SevenNet-0 (machine-learned potential) gives Ta4NbC5 [R-3m] a volume of 11.3 A^3/atom.

PW91 gives monoclinic Ni3CdGe4S8 [Pm] a density of states within about 0.4 eV of the Fermi energy of 0.535 states/eV per atom, a spin polarization around the Fermi energy of -10.88 % and a highest spin moment of any atom of 0.487 μ_B.

MEAM (force field) predicts that cubic NiPt [Pm-3m] has an energy relative to the P2 phase of 289.7 meV per atom.

DFT-PBE gives cubic Sc3TiN4 [Pm-3m] (+1.5% (110) biaxial strain) a volume of 11.2 A^3/atom.

DFT-HSE06 gives HfTi2SiO8 [Pm] a calculated energy band gap of 3.34 eV.

DFT-r2SCAN predicts that Nb3Mo3C4 [P4mm] (+1.6% biaxial strain in the (001) plane) has a calculated energy band gap of 0.00 eV.

MACE-MPA-0 (machine-learned potential) predicts that monoclinic PdNi7Si8 [Cm] (remark: without LO-TO splitting) has a top zone-centre optical mode of 370 cm^-1.

EAM (force field) gives trigonal ordered W0.5Mo0.5Al5 [P312] (+2% (10-10) biaxial strain) a strain-induced change in total energy of 3.957 meV per atom and a mean in-plane stress σ_∥ (positive = tensile) of 1.792 GPa.

DFT-PBE gives cubic perovskite CsMgF3 (-3% uniaxial strain parallel to [111]) a volume of 15.2 A^3/atom.

PBE+D3 gives a free-standing 2D crystal of LaI2 a work function Φ of 3.83 eV.

PBEsol+D3 predicts that rhombohedral ordered Mg0.5Zn0.5O [R-3m] (-1% uniaxial strain parallel to [0001]) has a strain-induced change in total energy of 0.845 meV per atom and a uniaxial stress (tension positive) of -2.919 GPa.

vdW-DF-cx predicts that AgCuAu2Sn2 [Immm] (+1% biaxial strain in the (010) plane) (remark: doubtful: it relaxed to a cell whose proportions differ from the given one's by over 8%) has a volume of 19.2 A^3/atom.

PBE+D3(BJ) gives trigonal TiSn2S3Se3 [P3m1] (uniaxial strain ∥ [1-100]: -2.4%, transverse dimensions constant) (remark: doubtful: the gap is so narrow that the bands may be crossed or inverted) a calculated energy band gap of 0.10 eV.

DFT-PBEsol gives orthorhombic AuCu3Sn4 [Pmma] a volume of 19.5 A^3/atom.

DFT-PBEsol predicts that trigonal ordered Ge1.5Si1.5N4 [P31c] (+1% (0001) biaxial strain) has a calculated direct gap E_g,dir of 3.384 eV.

DFT-r2SCAN gives orthorhombic ScSn2BiO6 [Amm2] a calculated energy band gap of 0.00 eV.